{"compound": "RhScTe", "space_group": "No. 216", "system": "temperature: 300", "method": "DFT-HSE06", "maximum directional lattice thermal conductivity κ_lat at T = 300 K (BTE with HSE06 force constants) [W/m-K]": 14.68, "average isotopically pure lattice thermal conductivity at 300 K (BTE, HSE06) [W/m-K]": 14.99, "four-phonon scattering rate normalized to the total rate for heat-carrying phonons at 300 K (BTE at the HSE06 level) [%]": 4.8, "HSE06 BTE mean free path Λ50 at 50% thermal conductivity accumulation at 300 K [nm]": 49.9, "lattice thermal conductivity along the a axis at 300 K from the Boltzmann transport equation with HSE06 [W/m-K]": 14.68, "κL along b at 300 K (BTE, HSE06) [W/m-K]": 14.68}